LDA predicts that the point defect Te_Pd× (site 4 of 4) in tetragonal Pd9Ni2Te (space group P4/mmm) (24-atom host supercell) has a mean density of states in a window of roughly ±0.4 eV centred on E_F of 1.297 states/eV per atom, a spin polarisation in the vicinity of the Fermi level of -17.14 % and a largest on-site spin moment of 0.540 μ_B.
MS-B86bl predicts that tetragonal ordered SrMg0.25Zn0.75 (space group I4/mmm) (remark: doubtful: it includes the strain energy of another functional's geometry) has a formation energy per atom of -0.1 eV atom⁻¹.
PBEsol predicts that the point defect Co_Au in AuCu I (substitution level 1/16) has a ΔE_sub of 1.0 eV.
r²SCAN+SOC predicts that the (10-10) hexagonal ZrAuIn surface (space group P-62m) (film thickness 12.4 Å) (remark: doubtful: it includes the strain energy of another functional's geometry) has a surface energy of 1.6 J/m2.
r2SCAN gives the point defect Sn_Al (site 3 of 4) in triclinic Ti3Al7 (space group P-1) (substitution level 1/21) an a of 3.910 Å, a lattice parameter b of 5.675 Å, a c of 7.523 Å, an avg. dopant–NN distance (12 neighbors) of 2.877 Å and a per-atom volume change ΔV/V_0 of 1.487 %.
PBEsol gives the (010) surface of La2CuSi2 (space group C2/m) (4.2 Å film) a workfunction of 2.7 eV.
AM05 gives tetragonal Mg6MnFeO8 (space group P4/mmm) a mean density of states in a window of roughly ±0.4 eV centred on E_F of 0.224 states/eV per atom, a spin polarisation in the vicinity of the Fermi level of 78.89 % and a largest on-site spin moment of 4.218 μ_B.
PET-OMat-S (machine-learned potential) gives the point defect Pb_Ti in hexagonal TiB2 (substitution level 1/8) a ΔE_sub of 9.3 eV.
SevenNet-0 (machine-learned potential) predicts that quaternary Heusler CrFeCoGe (space group F-43m) has a compression modulus of 204 GPa.
r²SCAN+rVV10 predicts that the (110) half-Heusler ZrNiBi surface (film thickness 8.8 Å) has a workfunction of 4.2 eV.
r²SCAN+SOC predicts that trigonal BaSrPt2Ga2 (space group P-3m1) (remark: doubtful: it includes the strain energy of another functional's geometry) has a formation energy per atom of -0.8 eV atom⁻¹.
HSEsol gives LaRh6Sn4 (space group P-6m2) a mean density of states in a window of roughly ±0.4 eV centred on E_F of 0.329 states/eV per atom.
PBEsol+DMFT gives Mn substituting for Cu in AgCu2PSe4 (space group I-42m) (1 in 8) a long-time d-shell moment in the paramagnet (maximum over sites) of 4.736 μ_B and a largest instantaneous d-shell moment m_inst of 4.766 μ_B.
DD-PBE0 predicts that Zn substituting for B in RaB2PbO6 (space group R-3) (1 in 8) (remark: doubtful: the run may have ended in a false, metastable or unconverged electronic or spin state) has a calculated widest gap in the density of states around E_F of 2.608 eV and a calculated HOMO-LUMO gap of 0.000 eV.
HSE06 predicts that the point defect Al_Ni× (site 1 of 2) in tetragonal Co2PtNi2Al5 (space group P4mm) (40-atom host supercell) has a mean density of states in a window of roughly ±0.4 eV centred on E_F of 0.284 states/eV per atom.
v2-sregTM gives a slab model of the (100) surface of Pt2Ag5 (roughly 9 Å in thickness, a {310} face of the cubic parent, outermost silver substituted with mercury) a workfunction of 4.9 eV.
PBEsol gives a neutral Zn-on-Zr antisite (site 2 of 2) in ScZr4Zn5 (space group P4/mmm) (40-atom cell) a mean density of states in a window of roughly ±0.4 eV centred on E_F of 0.720 states/eV per atom.
r2SCAN gives Sb substituting for Ge (site 3 of 6) in Sn2SiGe3 (space group P1) (1 in 12) (remark: doubtful) a ΔE_sub of 0.5 eV.
r2SCAN gives monoclinic HfSnS2Te2 (space group Cm) an a of 14.02 Å, a lattice parameter b of 7.454 Å and a c of 7.960 Å.
PBEsol gives Sc6Sn2O (space group P-3m1) a compression modulus of 88 GPa.
HSE06 gives the point defect Mg_Rh× in orthorhombic MgRhIn2 (space group Cmcm) (24-atom cell, μ_i = μ_i(pure element)) (remark: doubtful: it includes the strain energy of another functional's geometry) a defect formation energy of 2.1 eV.
PBEsol gives a slab model of the (110) surface of LaCu2 (~13 Å thick, outermost Cu replaced by Ag) a workfunction of 3.5 eV.
r2SCAN gives the point defect O_i× in tetragonal CaIrCoSi2 (space group I-4m2) (25-atom cell, μ_i = μ_i(pure element)) a defect formation energy of -1.7 eV.
r2SCAN predicts that the point defect Cu_Cd (site 4 of 5) in trigonal Cd5ZnSTe5 (space group P3m1) (substitution level 1/15) has an a of 4.457 Å, a c of 22.16 Å, an avg. dopant–NN distance (4 neighbors) of 2.513 Å and a per-atom volume change ΔV/V_0 of -1.931 %.